Simulation summary

formula  case  functional  remark  ⁷¹Ga quadrupole coupling C_Q (eQV_zz/h) [MHz]  asymmetry η_Q of the quadrupole coupling tensor
a-InGaZnO4 (low density, 4.75 g/cc)  Ga atom (bonded to 4 O at 1.81 to 1.94 Å) (the lower in coupling of 2 such), sample 1, generated by quenching, no defect introduced  DFT (r2SCAN)  such values missed their lab check; a learned potential made the glass; the sign means little, as η is near 1  -21.7  0.96